{"formula": "isolated Mo_ad on Cu(100) with a 1/4 ML S adlayer", "xc": "transition-state theory on RPBE with r²SCAN+rVV10's prefactor", "remark": "not checked against measurements; the adatom is metastable, as it's lower once it enters or rearranges the surface; functionals disagree on its spin; the added element's arrangement is assumed", "jump rate per path along the easiest diffusion direction at 25 °C [s⁻¹]": 30, "jump rate per path along the easiest diffusion direction at 100 °C [s⁻¹]": 4800, "jump rate per path along the easiest diffusion direction at 250 °C [s⁻¹]": 1.5e+06, "jump rate per path along the easiest diffusion direction at 400 °C [s⁻¹]": 3.8e+07}
{"formula": "Ru self-adatom on Ru(10-10)", "xc": "transition-state theory on RPBE with PBEsol's prefactor", "remark": "the same calculation in r2SCAN+rVV10 missed its lab check on barriers; functionals disagree on its spin; the slab's magnetism may be an artefact", "jump rate per path along the easiest diffusion direction at 25 °C [s⁻¹]": 26000, "jump rate per path along the easiest diffusion direction at 100 °C [s⁻¹]": 1.3e+06, "jump rate per path along the easiest diffusion direction at 250 °C [s⁻¹]": 1.2e+08, "jump rate per path along the easiest diffusion direction at 400 °C [s⁻¹]": 1.4e+09}